Computed values

| compound | case | method | remark | result |
|---|---|---|---|---|
| bare anatase TiO2(101) | surface Ti atom (bonded to 5 O, and to O of the adsorbate; 0.9 Å below the adsorbate-free surface's top heavy atom; one of 2 alike) beside intact adsorbed Mo(CO)6, coverage 0.86 per nm² | r²SCAN+rVV10 | - | shortest Ti–O bond 1.78 angstrom; longest Ti–O bond length 2.03 angstrom; d(Ti–O_ads) 2.58 angstrom |
| bare MgO(100) surface | Ti atom (bonded to 4 O, and to O of the surface) of intact adsorbed Ti(OiPr)4, areal coverage of 0.57 per square nanometer | r²SCAN+rVV10 | - | shortest Ti–O bond 1.91 angstrom; longest Ti–O bond length 1.92 angstrom; distance from adsorbate Ti to the bonded surface O atom 1.83 angstrom; height z (z = 0 at the top heavy atom of the adsorbate-free surface) 2.1 angstrom |
| hydroxylated monoclinic (-111) HfO2 with surface densities of 2.3 × 10¹⁴ cm⁻² terminal OH, 2.3 × 10¹⁴ cm⁻² bridging OH and 2.3 × 10¹⁴ cm⁻² H2O | Ti atom (in C9H21O3Ti; bonded to 3 O, and to 3 O of the surface) of the adsorbed product of the step O-H* + Ti(OiPr)4 → O-Ti(OiPr)3* + iPrOH, areal coverage of 0.76 per square nanometer | r²SCAN+rVV10 | the product may have lower forms | shortest Ti–O bond 1.80 angstrom; longest Ti–O bond length 2.01 angstrom; closest Ti–O contact distance to the surface 1.94 angstrom; d_max(Ti–O) to the surface 2.38 angstrom; height z (z = 0 at the top heavy atom of the adsorbate-free surface) 0.4 angstrom |